Q: What does PBE0-D3(BJ)/SMD//B3LYP-D4 give for the aqueous cleavage of the Si-N bond of Si(NH2)F2-NHSiH3 (a cluster model of silicon nitride) by H3PO4 (3 further explicit waters, etchant at 1 mol/L, associative path) (remark: this method missed its lab check)?
A: The relative Gibbs energy of transition state 5 (Si–N scission, 25 °C, separated reactants = 0) is -23.4 kJ mol⁻¹ and the ΔG(separated reactants → product complex) at 25 °C is -63.8 kJ mol⁻¹.